Simulation summary

We ran rVV10 on I substituting for Te in AuTeH (P-1) (1 in 12) and found that its density of states N(E) averaged over approximately E_F ± 0.4 eV is 0.147 states/eV per atom.
We ran HSE06 on MoPd6Al (P4/mmm) and found that its density of states N(E) averaged over approximately E_F ± 0.4 eV is 0.306 states/eV per atom, its near-E_F spin polarization is 50.79 % and its max. atomic spin moment m_s is 1.331 Bohr magnetons.
When a cobalt atom occupying a palladium lattice site in Pd₂Sn₄Sb (R3̄m) (substituted fraction x = 1/8) is calculated with HISS, the density of states N(E) averaged over approximately E_F ± 0.4 eV is 0.377 states/eV per atom.
When a silver atom occupying an iridium lattice site (next to 2 Fe, 8 Ir and 2 Pt) in FeIr₆Pt (P4/mmm) (substituted fraction x = 1/24) is calculated with r2SCAN, the density of states N(E) averaged over approximately E_F ± 0.4 eV is 0.998 states/eV per atom, the near-E_F spin polarization is 14.60 %, the net spin magnetisation per cell is 12.61 Bohr magnetons and the max. atomic spin moment m_s is 3.273 Bohr magnetons.
When a neutral tantalum-on-niobium antisite in TaNbCo₃Al₃ (P4mm) (32-atom host supercell) is calculated with r2SCAN, the density of states N(E) averaged over approximately E_F ± 0.4 eV is 0.605 states/eV per atom, the near-E_F spin polarization is -7.38 %, the net spin magnetisation per cell is 13.85 Bohr magnetons and the max. atomic spin moment m_s is 1.426 Bohr magnetons.
When NbPd₅Zn (P4/mmm) is calculated with HSE06, the density of states N(E) averaged over approximately E_F ± 0.4 eV is 0.160 states/eV per atom.
We ran HSE06 on a tin atom occupying a germanium lattice site in Y₅Ge₃C (P6₃/mcm) (8.33% Sn doping) and found that its density of states N(E) averaged over approximately E_F ± 0.4 eV is 0.362 states/eV per atom.
When a lead atom occupying an aluminum lattice site in Heusler TiCo₂Al (substituted fraction x = 1/8) is calculated with r2SCAN, the density of states N(E) averaged over approximately E_F ± 0.4 eV is 0.339 states/eV per atom, the near-E_F spin polarization is 77.69 %, the net spin magnetisation per cell is 9 Bohr magnetons and the max. atomic spin moment m_s is 1.005 Bohr magnetons.
We ran BEEF-vdW on the neutral gallium vacancy (site 1 of 2) in CaYAu₂Ga₄ (Amm2) (32-atom host supercell) and found that its density of states N(E) averaged over approximately E_F ± 0.4 eV is 0.357 states/eV per atom.
We ran HSE06 on a rubidium atom occupying a barium lattice site in ordered Ba₀.₅Ca₀.₅Au (P4/mmm) (substituted fraction x = 1/8) and found that its density of states N(E) averaged over approximately E_F ± 0.4 eV is 0.561 states/eV per atom.
We ran r²SCAN+D3(BJ) on the neutral gallium vacancy in PdGaF₆ (P1̄) (32-atom host supercell) and found that its density of states N(E) averaged over approximately E_F ± 0.4 eV is 0.262 states/eV per atom.
We ran r2SCAN on La substituting for Sr in Sr2PdAg (P4/mmm) (1 in 16) and found that its density of states N(E) averaged over approximately E_F ± 0.4 eV is 0.504 states/eV per atom.
We ran LDA on a bismuth atom occupying a germanium lattice site in MnGe₂ (I4/mcm) (substituted fraction x = 1/16) and found that its density of states N(E) averaged over approximately E_F ± 0.4 eV is 0.729 states/eV per atom, its near-E_F spin polarization is 11.16 %, its net spin magnetisation per cell is 10.07 Bohr magnetons and its max. atomic spin moment m_s is 1.376 Bohr magnetons.
We ran HISS on a platinum atom occupying an iridium lattice site in IrAl₆Si₂ (P31m) (substituted fraction x = 1/6) (remark: doubtful) and found that its density of states N(E) averaged over approximately E_F ± 0.4 eV is 0.200 states/eV per atom.
When the neutral tin vacancy (4-fold site) in Ca₂Pt₄ZnSn₃ (P4̄m2) (30-atom host supercell) is calculated with SG4, the density of states N(E) averaged over approximately E_F ± 0.4 eV is 0.504 states/eV per atom.
When Fe substituting for Ag in PtAg3 (Pm-3m) (16.7% Fe) is calculated with r²SCAN+rVV10, the density of states N(E) averaged over approximately E_F ± 0.4 eV is 0.399 states/eV per atom, the near-E_F spin polarization is -40.36 %, the net spin magnetisation per cell is 3.633 Bohr magnetons and the max. atomic spin moment m_s is 3.362 Bohr magnetons.